First-principles data

Task: estimate the r²SCAN result for ReCsH7 (space group P4/mmm).
Answer: H Bader charge -0.28 e

Q: What does r²SCAN give for Al2MgO4 (space group Pmma)?
A: The ρ_calc is 3.55 g/cm^3 and the cohesive energy per atom is 6.11 eV atom⁻¹.
In experiments on Al2MgO4 (Fd-3m), the cohesive energy is 6.101 eV per atom. In experiments on Al2MgO4 (cubic, Fd-3m), the density is 3.59 g/cm³ (theoretical density).

Task: estimate the DD-r²SCANH with spin-orbit coupling result for Ta3O7F (space group Cmmm).
Answer: computed E_gap 4.38 eV

Q: What does r²SCAN+rVV10 give for CuCrO4 (space group Cmcm)?
A: The elastic shear modulus is 43 GPa and the E-modulus is 112 GPa.

Q: What does r²SCAN give for InPtIrLu (space group F-43m)?
A: The ρ_calc is 15.56 g/cm^3, the cohesive energy per atom is 5.67 eV atom⁻¹ and the Fermi-level density of states is 0.57 per eV per atom.

Task: estimate the r²SCAN+rVV10 result for TaO2Cl (space group Cmcm).
Answer: formation energy -2.69 eV atom⁻¹

Task: estimate the HSEsol result for K3SbS4 (space group I-43m).
Answer: magnetic moment per atom 0.00 μB/atom

Task: estimate the HSE06 result for MoSeI (space group F-43m).
Answer: computed E_gap 1.76 eV